Calculated properties

We ran DFT (PBEsol) on PtCaSi (space group Pnma, orthorhombic) and found that its atomic volume is 18.2 Å³/atom.
We ran HSE06 hybrid DFT on the (100) facet of InZnNO (space group Pca2_1, orthorhombic) (11.7 Å film) and found that its surface energy per unit area is 1.17 J m-2.
We ran HSE06 hybrid DFT on Nb substituting for Ti (Nb_Ti) in WTiSi (space group Pnma, orthorhombic) (1 in 8) and found that its substitution energy E_sub is 0.38 eV.
When a neutral Pd antisite on the Al site (Pd_Al) in AlPd2Sr (space group P6_3/mmc, hexagonal) (32-atom cell) is calculated with r2SCAN meta-GGA, the avg. 1NN radial relaxation around the defect (+ outward, − inward) is 0.065 angstrom and the largest displacement of a host atom is 0.079 angstrom.
When Sn2Ru2Mg (space group P4/mbm, tetragonal) is calculated with r2SCAN meta-GGA, the heat of formation is -0.14 eV per atom.
We ran HISS on the (100) facet of Cu5Ni2Pt (space group I4/mmm, tetragonal) (3.6 Å film) and found that its density of electronic states g(E) within roughly 0.2 eV on either side of the Fermi level is 0.197 states/eV per atom, its spin polarization near the Fermi level is 4.51 % and its largest local magnetic moment (spin contribution) is 0.973 Bohr magnetons.
When the (001) facet of NiRu2 (space group Cmcm, orthorhombic) (8.4 Å film) is calculated with r2SCAN meta-GGA, the density of electronic states g(E) within roughly 0.2 eV on either side of the Fermi level is 1.021 states/eV per atom.
When AlBa4 (space group I4/m, tetragonal) is calculated with HSE12s, the atomic volume is 53.2 Å³/atom.
When Bi2In6Au (space group P2/m, monoclinic) is calculated with HSE06 hybrid DFT, the density of electronic states g(E) within roughly 0.2 eV on either side of the Fermi level is 0.326 states/eV per atom.
When the (010) facet of TaMg2N3 (space group C2/m, monoclinic) (9.2 Å film) is calculated with HISS+SOC, the electron affinity is 3.39 eV.
When HgCu2GeTe2S2 (space group Fmm2, orthorhombic) is calculated with WC, the alloy formation enthalpy from the I-42m parent compounds Cu2HgGeS4 and Cu2HgGeTe4 is 45.06 meV/atom.
We ran HSE06 hybrid DFT on the (10-10) surface of BaSrTe2 (space group R-3m) (8.3 Å film) and found that its calculated minimum direct band gap is 1.424 eV.
We ran PET-OMAD-S (machine-learned potential) on the (11-20) facet of InSc2Se (space group P6_3/mmc, hexagonal) (3.6 Å film) and found that its surface energy per unit area is 1.06 J m-2.
When the (001) facet of perovskite RuYO3 (10.2 Å film) is calculated with HSE06 hybrid DFT (remark: doubtful: a missing or small moment may come from starting with too little spin, or none), the total magnetic moment per atom is 0.20 Bohr magnetons per atom.
When Sr12Si3GeO4 (space group Pm, monoclinic) is calculated with DFT (PBEsol), the heat of formation is -1.41 eV per atom.
We ran MVS on neutral interstitial O (O_i) in KMgH9C2O10 (space group P-1, triclinic) (46-atom cell) (remark: doubtful: differences from other cells or methods may come from unequal k-meshes, smearings or other settings) and found that its largest local magnetic moment (spin contribution) is 1.428 Bohr magnetons.